compound, symmetry, system, method, result
Ba5Ru2O11, C2/c, "(0 1 0)-oriented surface, outermost layer Ba (out of Ba3Ru2), subsurface O, 4 O, Ba2Ru2 (out of Ba3Ru2) and 2 O", DFT (r2SCAN), outward relaxation of surface Ba atoms relative to the slab center -0.34 Å
VTaO4, I4_1md, "(1 0 0)-oriented surface, outermost layer O, subsurface TaVO2", r²SCAN+U, outward relaxation of surface O atoms relative to the slab center -0.03 Å
wurtz-stannite GaCd2AgSe4, -, "(0 1 0)-oriented surface, outermost layer Cd2Se2, subsurface GaSe", r²SCAN+rVV10, outward relaxation of surface Se atoms relative to the slab center 0.19 Å; outward relaxation of surface Cd atoms relative to the slab center -0.77 Å
Mg3WO6, R-3, "(21-34) surface, ending in MgO over MgO2 and MgW2O5", DFT (r2SCAN), outward relaxation of surface O atoms relative to the slab center 0.01 Å; outward relaxation of surface Mg atoms relative to the slab center -0.14 Å
Ca2PdGe3, P6/mmm, "(10-10) surface, ending in half a plane of Ca over PdGe", DFT (r2SCAN), outward relaxation of surface Ca atoms relative to the slab center -0.48 Å
orthorhombic lead bromide, -, "(1 0 0)-oriented surface, outermost layer Br, subsurface Br and Pb", r²SCAN+rVV10, outward relaxation of surface Br atoms relative to the slab center -0.22 Å
Sr2YSbO6, R-3, "(11-20) surface, ending in O over O and O", DFT (r2SCAN), outward relaxation of surface O atoms relative to the slab center -0.40 Å
GaSrSbO, P6_3mc, "(10-10)-oriented surface, outermost layer a half layer of Ga2O2, subsurface SrSb", DFT (r2SCAN), outward relaxation of surface Ga atoms relative to the slab center -0.63 Å; outward relaxation of surface O atoms relative to the slab center -0.61 Å
Ga5Mn2Sc, I4/mmm, "(1 0 3)-oriented surface, outermost layer a half layer of Ga, subsurface a half layer of Sc, a half layer of Ga and Mn", DFT (r2SCAN), outward relaxation of surface Ga atoms relative to the slab center 0.04 Å
potassium erbium double sulfate, P2_1/c, "(0 1 0)-oriented surface, outermost layer O, subsurface K", DFT (r2SCAN), outward relaxation of surface O atoms relative to the slab center -0.17 Å
In2Cr3F8, P-1, "(001) surface, ending in In over F", r²SCAN+U+rVV10, outward relaxation of surface In atoms relative to the slab center -0.01 Å
CuBa2F6, Cmce, "(1 1 0)-oriented surface, outermost layer F, subsurface Ba", DFT (r2SCAN), outward relaxation of surface F atoms relative to the slab center -0.32 Å